Crystal & Space group & System & Functional & Remark & Result \\
\hline
amorphous In-Ga-Zn-O (In:Ga:Zn = 3:2:1) & - & O atom (neighbours Ga at 1.81 Å (which has 4 O), Ga at 1.88 Å (5 O), In at 2.10 Å (6 O); 3.44 Å from the defect) at an O vacancy (charge 0; the missing O was bonded to 3 In and 1 Ga; nearest metals In at 1.9 Å, In at 2.1 Å, In at 2.4 Å, Ga at 2.4 Å and Ga at 3.7 Å) & r2SCAN meta-GGA & not checked against measurements; a learned potential made the glass; it may ionize in a larger cell; with the core hole its sign may differ & ΔE$_{B}$(O 1s, initial state) with respect to the pristine-film O average -1.05 eV; initial-state ΔBE(O 1s) vs. the same atom without the defect -0.46 eV \\
rutile MgF2 & P42/mnm & interstitial Au & r2SCAN with HSE06 band edges & a lower state may be missing; such peaks were too low in GaN & peak photon energy emitted if hole capture by the -1 charge state is radiative 3.83 eV \\
α-quartz SiO$_{2}$ & - & interstitial Na atom neighboring a Hf-on-Si substitution (Na$_\text{i}$–Hf$_\text{Si}$), charge 0, spin 1/2, about C1 symmetry, nucleus: Hf with 4 O at 1.95 to 2.03 Å, part of the defect and with the most spin & HSE06 hybrid DFT & hardly checked against measurements for such a metal; this charge is never the stable one; the orbital term is left out, and may be large; the isotropic part lacks core polarization & hafnium-177 hyperfine interaction tensor eigenvalue closest to zero 647 MHz; principal component of A(¹⁷⁷Hf) with the second-largest magnitude 653 MHz; largest-magnitude principal value of the ¹⁷⁷Hf hyperfine tensor 663 MHz \\
ordered Hf$_{0.5}$Zr$_{0.5}$O$_{2}$ & Pc & Sc-on-Hf substitution neighboring a La-on-Zr substitution (Sc$_\text{Hf}$–La$_\text{Zr}$), polar orthorhombic phase, Hf and Zr in alternate (001) planes, charge -1, spin 1/2, about C1 symmetry, nucleus: Zr with 7 O at 2.03 to 2.28 Å, 2.09 Å from the atom with the most spin & HSE06 hybrid DFT & this charge is never the stable one; the isotropic part is numerically unsure by about 3 MHz; the isotropic part lacks core polarization & ⁹¹Zr principal hyperfine coupling constant of smallest magnitude 13.8 MHz; ⁹¹Zr principal hyperfine coupling constant of intermediate magnitude 14.9 MHz; zirconium-91 principal hyperfine coupling (largest in magnitude) 15.9 MHz \\
rock-salt PbSe & Fm$\bar{3}$m & Na-on-Pb substitution (Na$_\text{Pb}$) & r2SCAN+rVV10 with HSE06 band edges + a hydrogenic model with r2SCAN's band mass & spin-orbit coupling matters here, and is left out; this method missed its lab check & (0/1-) thermodynamic transition level above the valence band edge 0.00 eV; (0/1-) thermodynamic transition level below the conduction band edge 0.72 eV \\
cubic BAs & - & vacant B site neighboring an As antisite on the B site (Va$_\text{B}$–As$_\text{B}$), charge -1, atom: As with 4 As at 2.37 to 2.40 Å, part of the defect & PBEsol ΔSCF on r2SCAN geometries & such values missed their lab check; one k-point can split like atoms by about 0.3 eV; less sure, as charge may have moved towards the hole & As 3d core-level binding energy shift from the defect-free crystal -0.02 eV \\
4H-SiC & P63mc & Cd on Si's site, 4H polytype, charge 0, spin 1, on the hexagonal site of Si, about Cs symmetry, nucleus: Si with 4 C at 1.84 to 1.89 Å, 1.84 Å from the atom with the most spin, mean of 2 alike & PBEsol on HSE06 geometries & - & spin density integrated over the atom's Voronoi cell 0.008 electrons \\
In at a Σ = 11 (113)[1$\bar{1}$0] symmetric tilt GB in body-centred cubic Mo & - & 1 solute atom per 0.99 nm² & RPBE & only its sign in r2SCAN was checked against measurements & ΔW$_{sep}$ per solute atom (Rice-Wang), as-cleaved solute site, negative for embrittlement -0.85 eV \\
VSi$_{2}$ & P6$_{2}$22 & P diffusing interstitially, P kick-out mechanism on the Si sublattice, rate-limiting saddle for three-dimensional diffusion, 5 Si and 5 V around P, host Si relaxed off-site & r2SCAN meta-GGA & - & lowest of the three local vibrational mode energies of P (host atoms fixed) 27 meV; energy quantum of the second-highest of the three localised phosphorus vibrations with the host held fixed 39 meV; vibrational quantum hν of P in a rigid host (stiffest of three modes) 48 meV \\
CH$_{3}$CHI on CO-precovered Rh(111) (9.9 CO/nm²) & - & surface cell area 1.01 nm² & rev-vdW-DF2 & the layer rearranges into a higher form than its reference, and a lower one may exist; an adsorbed state may be short-lived & total net Bader charge summed over the adsorbate atoms 0.41 e; ΔWF on adsorption -0.65 eV; highest harmonic vibrational frequency of the adsorbate 3076 cm-1 \\
clean Cu(111) dosed with 9.1 Cl atoms per nm² & - & one impact of a neutral 15 eV Ar atom, incidence along the normal, impact parameter b = 1.83 Å to Cl at height 1.6 Å above the top and b = 1.97 Å to Cl at height 1.6 Å above the top, aimed 0.1 Å from the highest Cu atom, slab at 0 K, at maximum projectile force & r2SCAN+rVV10 on r2SCAN geometries & not checked against measurements; one trajectory, not a mean & potential energy referenced to the undisturbed surface and a distant projectile 6.99 eV \\
the aqueous cleavage of the Si-O bond of Si(CH3)2(OH)-OSi(OH)3 (a cluster model of a low-k organosilicate) by H2PO4⁻ & - & 3 further explicit waters, etchant at 1 mol/L, associative path & ωB97M-V/C-PCM//B3LYP-D4 & this method missed its lab check & G(reactant complex) − G(separated reactants) at 25 °C -19.1 kJ mol⁻¹; relative free energy ΔG of the adduct IM1 at 25 °C (separated reactants taken as zero) 82.5 kJ mol⁻¹; free energy of the hydrogen-transfer transition state TS2 with respect to the isolated reactants at 25 °C 97.4 kJ mol⁻¹; ΔG(separated reactants → adduct Int2) at 25 °C 64.4 kJ mol⁻¹; relative Gibbs energy of transition state 3 (Si-O cleavage and 2 H transfers, separated reactants = 0, 25 °C) 86.0 kJ mol⁻¹; ΔG(separated reactants → product complex) at 25 °C -7.1 kJ mol⁻¹ \\
polar orthorhombic HfO$_{2}$ (space group 29) with cation-site Tb at 18.8% and compensating O vacancies on 4.69% of the O sublattice & - & zero stress, single Hf$_{26}$Tb$_{6}$O$_{61}$ SQS, single domain, axis 1 ∥ long axis, axis 3 ∥ P (fluorite reference) & r2SCAN meta-GGA & not checked against measurements; the polar phase is strongly distorted & piezoelectric coefficient d$_{33}$ -1.8 pm/V; piezoelectric coefficient d$_{31}$ 0.9 pm/V; piezoelectric coefficient d$_{32}$ -1.6 pm/V; piezoelectric coefficient d$_{15}$ 3.2 pm/V; piezoelectric coefficient d$_{24}$ 6.4 pm/V; film piezoelectric modulus d33,f under substrate clamping, along c -2.09 pm/V \\
clean W(110) surface & - & surface W atom (bonded to 10 W, and to Cl of the adsorbate; level with the adsorbate-free surface's top heavy atom; one of 8 alike) beside reacted SnCl4 (split into Sn (on W) and 4 × Cl (on W)), adsorbate coverage of 0.88 per nm² & RPBE ΔSCF on r2SCAN+rVV10 geometries & its lab check passed, but had no case like this; other products may be lower & W 4f7/2 binding energy (referenced to the Fermi level, calibrated to one measured line) 31.26 eV; W 4f7/2 BE shift from the substrate signal -0.13 eV \\
NiSi & Pnma & random substitution of silicon by tin, 12% of Si sites, equivalent to 6.2 per 100 total lattice sites & DFT (PBEsol) & - & Fermi-level DOS per atom 0.28 states/(eV atom) \\
NbSi$_{2}$ & P6$_{2}$22 & Ir-on-Nb substitution (Ir$_\text{Nb}$) & r2SCAN meta-GGA & - & partial charge on iridium from Bader analysis -1.17 e; Ir site moment, m(Ir) 0 μB; defect relaxation volume -5.3 Å3; shortest iridium-silicon distance 2.59 Å; shortest iridium-niobium distance 3.25 Å \\
F on N's site with added H near the interface of SiO2 on the polar faces of GaN & - & 3.2 Å into the GaN from interface 1, the Ga face, (0001), of GaN against SiO2 & HISS & one site in one model; a metastable level in HSE06; an unsure charge correction; its depth differs with its charge; the same calculation in HSE06 missed its lab check & thermodynamic charge-state transition energy (+3/+2) from the valence band top of GaN 3.57 eV \\
bare Ir(111) & - & band of the antisymmetric Ru-C stretch of CH bonded to two C and Ru (mixed with the skeletal bend at CH bonded to two C and Ru; 2 modes per cell) at the reacting site after the step RuCp2 → Ru(C5H5)* + C5H5*, 1.0 nm² cell & r2SCAN+rVV10 & such values missed their lab check in r2SCAN+rVV10; the product may have lower forms & harmonic wave number of the lowest-energy mode in the band 320 cm-1; ω$_{harm}$ (highest mode of the band) 342 cm-1 \\
wurtzite AlN & P63mc & Sc on Al's site next to a vacancy of Al, charge -1, spin 1, about Cs symmetry, nucleus: Sc with 5 N at 1.96 to 2.73 Å, part of the defect, 4.32 Å from the atom with the most spin & r2SCAN on HSE06 geometries & not checked against measurements & C$_{Q}$(⁴⁵Sc) -29.0 MHz \\
RuTi & Pm$\bar{3}$m & V_Ti–Cl complex, chlorine with 8 Ru and 5 Ti in its coordination shell & r2SCAN meta-GGA & - & partial charge on chlorine from Bader analysis -0.60 e; Cl Bader volume 14.6 Å3 \\
CaTiO$_{3}$ (perovskite, 8 f.u.) with Zn-for-Ti substitution (×1) and O vacancy (×1) & - & stress-free P1 structure, lowest-energy arrangement identified & DD-PBE0 on r2SCAN+rVV10 geometries & not checked against measurements & calculated electronic band gap 3.27 eV \\
reaction Cu(hfac)2* → Cu(CF3C(O)CC(CF3)O)(hfac)* + H* on Al-terminated θ-CuAl2(001) precovered with 10.9 H per nm² & - & 1.83 nm² cell, hfac: hexafluoroacetylacetonate & r2SCAN+rVV10//rev-vdW-DF2 & the same calculation in rev-vdW-DF2 missed its lab check on clean surfaces' barriers; the surface itself rearranges; the layer rearranges into a higher form than its reference, and a lower one may exist; it may split as it lands; the barrier may be too high, as the path starts above the reactants' lowest state; a lower path, on which other bonds change too, may exist; further bonds break past the saddle & activation energy from the adsorbed reactant 4.08 eV \\
monoclinic (P21/c) ZrO2 with Ca on 6.25% of the cation sites and Mo on 6.25% of the cation sites & - & stress-free, one quasi-random Zr28Ca2Mo2O64 cell & r2SCAN+rVV10 & not checked against measurements & average high-frequency dielectric constant ε$_{∞}$ 5.07 \\
first transition state in the aqueous oxidation of the Si-H bond of Si(OSiH3)2(SiH3)-H (a cluster model of silicon's native oxide) by peracetic acid with HF & - & 3 further explicit waters, etchant at 1 mol/L, its parts already together, multistep oxidation; at this point: Si-O forms and H transfer & ωB97M-V/SMD//B3LYP-D4 & - & Wiberg bond index (WBI) for the Si-H bond to the departing group 0.85; central Si atomic charge (IAO) 1.19 e; q$_{IAO}$(leaving H) -0.19 e; Wiberg bond index of the forming Si–O bond 0.27 \\